First-principles data

The reaction [C2H3O2]* + Ru(tmm)(CO)3 → [C2H3O2]Ru(tmm)(CO)2* + CO (Ru(tmm)(CO)3 = tricarbonyl(trimethylenemethane)ruthenium) at a full inhibitor layer of acetic acid (bound by AcOH + OH* → C2H3O2* + H2O; 3.4 per nm²), less one molecule per cell, on amorphous SiO2 with 4.1 OH per nm² (1.45 nm² cell) was studied in rev-vdW-DF2//r2SCAN+rVV10 (remark: not checked against measurements; one patch of a glass that a learned potential made; the slab has a lower form), where its ΔE, separated reactants → adsorbed products equals 0.86 eV and its ΔEr for non-interacting reactants going to non-interacting products equals 1.02 eV.